Compound  Space group  System  Theory  Remark  Result
interstitially incorporated Ag in amorphous ZrSiO₄  -  lowest-energy site per supercell, averaged over supercells  r2SCAN+rVV10 on r2SCAN geometries  not checked against measurements; a learned potential made the glass  transition level above valence band (+2/+1) 0.09 eV
cubic Mo  Im3̄m  Ga impurity on the (110) surface, one terrace-adsorbed Ga atom per 8.1 Å of ledge, on an unreconstructed vicinal (5 4 1̄) face with ledges along [11̄1] and terraces 11.5 Å across  PBEsol  converged only to about 0.04 eV  change in the work function from the clean surface's -0.05 eV
cubic Y₂O₃  Ia3̄  N_O-Si_Y pair, charge +3, C1 symmetry, local vibrational mode: the 2nd highest of 5  r²SCAN  its lab check passed, but had no case like this  isotope shift of the harmonic wavenumber (³⁰Si in place of ²⁸Si at the defect's Si) -13.7 cm-1; isotope shift of the harmonic wavenumber (¹⁸O in place of ¹⁶O at an O 1.64 Å from the defect's Si) -15.0 cm-1
monoclinic HfO₂  P2₁/c  Sr_Hf-W_Hf pair, most stable configuration of each charge state  DD-r2SCAN  not checked against measurements  relaxation volume (charge -2, Fermi level at the valence band top) 13.8 Å³; relaxation volume (charge -2, Fermi level at the conduction band bottom) 11.3 Å³